Computed values

pyrochlore yttrium pyrogermanate / HSE06 / calculated energy gap 5.28 eV
Co<sub>3</sub>PdPt<sub>2</sub>(103) surface (P4/mmm, no. 123), slab: large / r2SCAN / energy of oxygen adsorption with the regularized-restored SCAN (r²SCAN) functional -0.19 eV
WSi<sub>2</sub>P<sub>4</sub> (P6<sub>3</sub>/mmc, no. 194) / HSE06 / calculated energy gap 1.10 eV
SrLaAlGeO<sub>6</sub> (P4/nmm, no. 129) / r2SCAN / volume 11.0 Å^3/atom